Computed values

formula	space group	system	theory	remark	result
TaV5C4	-	thin (100)-oriented layer, thickness ≈ 12 Å, indices referred to the ordered cell	MS0	-	workfunction 4.36 eV
NbMo3	Fm-3m	(110) surface, 11.2 Å film	hybrid DFT (HSE06)	-	calculated energy gap 0.00 eV
Bi2InO4F	C2/m	neutral O vacancy (4-fold site), 24-atom cell, from the pure elements	hybrid DFT (HSE06)	-	energy of formation 3.71 eV
Ni6Sn4InBi	Amm2	-	DFT (PBEsol)	doubtful	ΔH_mix relative to Ni3Sn2In (Cmcm) and Ni3Sn2Bi (Cmcm) -3.034 meV/atom